DFT results

hexagonal La2O3 in P-3m1, Ge on La's site next to interstitial O, charge -1, C1 but nearly Cs symmetry
functional: HSE06 at r2SCAN's lattice
remark: the structure may be metastable in r2SCAN; the structure changed as it relaxed
bond length O-Ge (at the defect): 1.734 Å